Simulation summary

compound; space group; case; method; remark; quadrupole coupling eQVzz/h of ⁷⁵As [MHz]; field-gradient asymmetry η
zinc-blende GaAs; F-43m, no. 216; pair made of a H interstitial defect and a Ga vacancy defect, charge 0, spin 1, about Cs symmetry, nucleus: As with 3 Ga at 2.44 to 2.47 Å, 3.68 Å from the atom with the most spin; DFT-HSE06; "the ground state is unsure; rough, as it's sensitive to the k-mesh"; 42.4; 0.76